Computed values

r2SCAN gives an orthorhombic ordered Hf0.5ZrTi0.5N(0 1 0) slab [Amm2, No. 38] (7.6 Å thick film) a density of states N(E) averaged over approximately E_F ± 0.2 eV of 0.729 states/eV per atom. SCAN+rVV10 predicts that a monoclinic Sc6Se2S3(0 1 0) slab [C2/m, No. 12] (16.4 Å thick film) has a density of states N(E) averaged over approximately E_F ± 0.2 eV of 0.545 states/eV per atom.